the gas-phase dissociative ionization e⁻ + RhCp(C4H6) → Rh(C4H6)⁺ + Cp + 2 e⁻ (ligand: butadiene) was studied in ωB97M-V//ωB97X-D3(BJ) (remark: not checked against measurements), where its thermochemical onset at 0 K equals 10.48 eV.